Simulation summary

We ran r2SCAN+rVV10 on an m-Hf0.5Zr0.5O2 (110) slab in vacuum (P21/c, 8 cation layers) (Hf/Zr alternating plane by plane, after adsorption of 1 HF per side per 38 Å² cell) (remark: not checked against measurements) and found that its tensile (+) or compressive (−) surface stress along the cell's 5.27 Å axis is -1.35 N/m, its surface stress f⊥ (perpendicular to the 5.27 Å cell edge, positive for tension) is 0.65 N/m and its absolute shear surface stress along the 5.27 Å lattice vector is 0.07 N/m.